DFT results

DFT (r2SCAN) predicts that tetragonal Ca4Ir intermetallic (space group I4_1/amd, No. 141) has a real part of the dielectric function at 633 nm of -5.5 and an ε2 at 633 nm of 7.4.
DFT (r2SCAN) gives Sc3InO (space group Imma) a real part of the dielectric function at 633 nm of 0.44 and an ε2 at 633 nm of 15.
DFT (r2SCAN) predicts that tetragonal calcium palladium gallium germanide CaPdGaGe2 (space group I-4m2, No. 119) has a real part of the dielectric function at 633 nm of 2.2 and an ε2 at 633 nm of 19.
DFT (r2SCAN) gives cubic ZnAl7 intermetallic (space group Fm-3m, No. 225) a real part of the dielectric function at 633 nm of -51 and an ε2 at 633 nm of 45.
DFT (r2SCAN) predicts that orthorhombic BaMgZn2 intermetallic (space group Pnma, No. 62) has a real part of the dielectric function at 633 nm of -8.5 and an ε2 at 633 nm of 15.
DFT (r2SCAN) predicts that Ti3RhN (space group Pm-3m) has a real part of the dielectric function at 633 nm of 4.4 and an ε2 at 633 nm of 23.
DFT (r2SCAN) predicts that trigonal SrMgZn2Ga2 intermetallic (space group P-3m1, No. 164) has a real part of the dielectric function at 633 nm of 2.9 and an ε2 at 633 nm of 27.
DFT (r2SCAN) gives orthorhombic Mg8Au2In3 intermetallic (space group Cmmm, No. 65) a real part of the dielectric function at 633 nm of -18 and an ε2 at 633 nm of 19.